{"formula": "manganese iron oxide (MnFeO3)", "sg": "P-1, triclinic", "case": "element: Fe", "xc": "PBEsol+U+V (U and V by linear response)", "fundamental gap from Hubbard-corrected PBEsol (PBEsol+U+V) [eV]": 1.42}